Calculated properties

PBE predicts that Al₄PAs₃ [I-42m] (remark: without LO-TO splitting) has an ω_max(Γ) of 393 1/cm.

r2SCAN predicts that AgYCs₂F₆ [Fm-3m] (+3% (110) biaxial strain) (remark: without LO-TO splitting) has an ω_max(Γ) of 482 1/cm.